## SiSn (P63mc)
HSE06@PBE results
computed Eg^dir: 0.682 eV